crystal	case	functional	remark	IR band strength lost per cell, taken as that of one line with the same peak amplitude [km/mol]
hydroxylated α-cristobalite SiO2(101) (single silanols, 4.9 OH/nm²)	loss peak (mostly the O-H stretch of weakly hydrogen-bonded OH bonded to Si; the lower in wavenumber of 2 such) in the infrared difference spectrum (after less before, reacting groups only, field normal to the surface, 20 cm-1 line width) of the step O-H* + Si(nPr)Cl3 → O-Si(nPr)Cl2* + HCl, 1.6 nm² cell	r2SCAN+rVV10	not checked against measurements; the product may have lower forms	18